First-principles data

SevenNet-l3i5 (machine-learned potential) gives Sc2GaAlN4 (space group P3m1) a lowest optical phonon at the zone centre (negative if imaginary) of 88.16 cm⁻¹.
HSE06 gives Mg$_3$Sc$_2$Os (space group P4/mmm, tetragonal) a lowest optical phonon at the zone centre (negative if imaginary) of 90.40 cm⁻¹.
PBEsol predicts that SrMgAg$_2$Zn$_2$ (space group P-3m1, trigonal) has a lowest optical phonon at the zone centre (negative if imaginary) of 63.45 cm⁻¹.
PBEsol gives FeRhSi$_2$ (space group P4/mmm, tetragonal) (lattice parameters set to FeCoSi$_2$ values) a lowest optical phonon at the zone centre (negative if imaginary) of 183.3 cm⁻¹.
PBEsol predicts that Ga5P2As3 (space group C2) (on the lattice of In5P2As3) has a lowest optical phonon at the zone centre (negative if imaginary) of 87.34 cm⁻¹.
GFN1-xTB (tight binding) predicts that Ga$_5$AlP$_2$As$_4$ (space group R3, rhombohedral) (uniaxial strain ∥ [1-100]: +1.2%) has a lowest optical phonon at the zone centre (negative if imaginary) of 54.30 cm⁻¹.
PBEsol gives ZrTa5C6 (space group P-3m1) a lowest optical phonon at the zone centre (negative if imaginary) of 81.39 cm⁻¹, a resistivity from phonons at 300 K (in the basal plane) of 19.27 μΩ cm, a resistivity from phonons at 300 K (along c) of 20.37 μΩ cm, an electron-phonon coupling constant λ of 0.674 and an electrons' mean free path at 300 K of 4.962 nm.
r2SCAN predicts that InAl$_2$P$_3$ (space group I-4m2, tetragonal) (at a pressure of 2 GPa) has a lowest optical phonon at the zone centre (negative if imaginary) of 89.42 cm⁻¹, a mean lattice thermal conductivity at 300 K of 36.00 W/(m K), a lattice thermal conductivity across the c axis at 300 K of 42.31 W/(m K) and a mean lattice thermal conductivity at 300 K with a single isotope of each element of 36.09 W/(m K).
r2SCAN gives ruthenium monosilicide (space group Pnma, orthorhombic) (lattice parameters set to NiSi values) a lowest optical phonon at the zone centre (negative if imaginary) of 148.8 cm⁻¹.
r2SCAN predicts that Co$_2$Ir (space group P-6m2, hexagonal) (remark: not the ground state; doubtful) has a lowest optical phonon at the zone centre (negative if imaginary) of 58.19 cm⁻¹.
PBEsol predicts that TaMoIr$_2$ (space group I-4m2, tetragonal) has a lowest optical phonon at the zone centre (negative if imaginary) of 109.8 cm⁻¹.
PBEsol gives CuPdP (space group P4/nmm, tetragonal) a lowest optical phonon at the zone centre (negative if imaginary) of 37.34 cm⁻¹.
r2SCAN gives ordered In$_{0.75}$Ga$_{0.25}$As$_{0.75}$Sb$_{0.25}$ (space group Pmm2, orthorhombic) a lowest optical phonon at the zone centre (negative if imaginary) of 42.52 cm⁻¹.
PBEsol predicts that ordered Cs$_{1.5}$Rb$_{0.5}$S (space group P-4m2, tetragonal) has a lowest optical phonon at the zone centre (negative if imaginary) of 39.08 cm⁻¹, a mean electronic relative permittivity of 3.559, a mean lattice thermal conductivity at 300 K of 1.107 W/(m K), a lattice thermal conductivity across the c axis at 300 K of 1.125 W/(m K), a lattice thermal conductivity along the c axis at 300 K of 1.069 W/(m K) and a mean lattice thermal conductivity at 300 K with a single isotope of each element of 1.107 W/(m K).
PBEsol gives TiTa7 (space group P4/mmm) a lowest optical phonon at the zone centre (negative if imaginary) of 80.72 cm⁻¹.
SevenNet-l3i5 (machine-learned potential) gives Sr$_2$Pd (space group I4/mmm, tetragonal) a lowest optical phonon at the zone centre (negative if imaginary) of 46.28 cm⁻¹.
HSE06 gives NaAgYInI6 (space group R3) a lowest optical phonon at the zone centre (negative if imaginary) of 25.23 cm⁻¹.
PBEsol gives cubic VFeSb (biaxial ε$_∥$ = -1.6%, (001) plane) a lowest optical phonon at the zone centre (negative if imaginary) of 209.6 cm⁻¹.
MACE-MPA-0 (machine-learned potential) gives Mg$_2$Y$_6$Ga$_3$Si (space group I4mm, tetragonal) (biaxial ε$_∥$ = -1.6%, (001) plane) a lowest optical phonon at the zone centre (negative if imaginary) of 59.94 cm⁻¹.
PBEsol gives ordered Hg$_{0.75}$Zn$_{0.25}$S$_{0.5}$Te$_{0.5}$ (space group Pmm2, orthorhombic) (biaxial ε$_∥$ = +1.2%, (001) plane) a lowest optical phonon at the zone centre (negative if imaginary) of 13.39 cm⁻¹.
r2SCAN gives ordered In$_{0.5}$Ga$_{0.5}$Sb$_{0.5}$As$_{0.5}$ (space group P3m1, trigonal) a lowest optical phonon at the zone centre (negative if imaginary) of 26.65 cm⁻¹.
rVV10 gives Hf2TiS6 (space group P-3m1) (+2% biaxial strain in the (0001) plane) a lowest optical phonon at the zone centre (negative if imaginary) of -103.3 cm⁻¹.
PBEsol predicts that γ-TaNO (-2.4% (001) biaxial strain, out-of-plane dimension fixed) has a lowest optical phonon at the zone centre (negative if imaginary) of 75.83 cm⁻¹, a mean electronic relative permittivity of 7.380 and a long-wavelength refractive index (mean over directions) of 2.717.
HISS gives Ba2Mg3In (space group R-3m) a lowest optical phonon at the zone centre (negative if imaginary) of 75.94 cm⁻¹.